DFT results

Formula, Space group, Case, Method, Remark, Result
CaNi₂P₂, I4/mmm, "(110) top surface, current along [1-11], single crystal with fully diffuse surfaces", r²SCAN + a Boltzmann size-effect model, not checked against measurements; its bulk resistivity comes from a calculation that missed its lab check, resistivity at 295 K for a film thickness of 5 nm 21.9 micro-ohm cm; resistivity at 295 K for a film thickness of 10 nm 16.7 micro-ohm cm; resistivity at 295 K for a film thickness of 20 nm 14.0 micro-ohm cm
MgAg2Cd, Fm-3m, "(111) top surface, current in that plane and perpendicular to [10-1], single crystal with fully diffuse surfaces", r²SCAN + a Boltzmann size-effect model, not checked against measurements; its bulk resistivity comes from a calculation that missed its lab check, resistivity at 295 K for a film thickness of 5 nm 14.3 micro-ohm cm; resistivity at 295 K for a film thickness of 10 nm 9.54 micro-ohm cm; resistivity at 295 K for a film thickness of 20 nm 6.91 micro-ohm cm
MoNi3, Pmmn, "(101) top surface, current along [010], single crystal with fully diffuse surfaces, with the a axis shorter than b", r²SCAN + a Boltzmann size-effect model, not checked against measurements; its bulk resistivity comes from a calculation that missed its lab check, resistivity at 295 K for a film thickness of 5 nm 13.3 micro-ohm cm; resistivity at 295 K for a film thickness of 10 nm 11.6 micro-ohm cm; resistivity at 295 K for a film thickness of 20 nm 10.8 micro-ohm cm
BeTa₂, I4/mcm, "(100) top surface, current in that plane and perpendicular to [001], single crystal with fully diffuse surfaces", r²SCAN + a Boltzmann size-effect model, not checked against measurements; its bulk resistivity comes from a calculation that missed its lab check, resistivity at 295 K for a film thickness of 5 nm 45.5 micro-ohm cm; resistivity at 295 K for a film thickness of 10 nm 40.6 micro-ohm cm; resistivity at 295 K for a film thickness of 20 nm 38.2 micro-ohm cm
θ-CuGa₂, -, "averaged over orientations, single crystal with fully diffuse surfaces", r²SCAN + a Boltzmann size-effect model, not checked against measurements; its bulk resistivity comes from a calculation that missed its lab check, resistivity at 295 K for a film thickness of 5 nm 17.3 micro-ohm cm; resistivity at 295 K for a film thickness of 10 nm 12.5 micro-ohm cm; resistivity at 295 K for a film thickness of 20 nm 9.91 micro-ohm cm; resistivity at 295 K for a film thickness of 50 nm 8.32 micro-ohm cm
L10 TiGa, P4/mmm, "(111) top surface, current along [1-10], single crystal with fully diffuse surfaces", r²SCAN + a Boltzmann size-effect model, not checked against measurements; its bulk resistivity comes from a calculation that missed its lab check, resistivity at 295 K for a film thickness of 5 nm 24.4 micro-ohm cm; resistivity at 295 K for a film thickness of 10 nm 18.0 micro-ohm cm; resistivity at 295 K for a film thickness of 20 nm 14.8 micro-ohm cm
6R-CaSi₂, R3̄m, "(0001) top surface, current in that plane and perpendicular to [11-20], single crystal with fully diffuse surfaces", r²SCAN + a Boltzmann size-effect model, not checked against measurements; its bulk resistivity comes from a calculation that missed its lab check, resistivity at 295 K for a film thickness of 5 nm 42.8 micro-ohm cm; resistivity at 295 K for a film thickness of 10 nm 35.9 micro-ohm cm; resistivity at 295 K for a film thickness of 20 nm 31.9 micro-ohm cm
D011 Al₃Ni, -, "(011) top surface, current in that plane and perpendicular to [100], single crystal with fully diffuse surfaces", r²SCAN + a Boltzmann size-effect model, not checked against measurements; its bulk resistivity comes from a calculation that missed its lab check, resistivity at 295 K for a film thickness of 5 nm 24.3 micro-ohm cm; resistivity at 295 K for a film thickness of 10 nm 19.0 micro-ohm cm; resistivity at 295 K for a film thickness of 20 nm 16.0 micro-ohm cm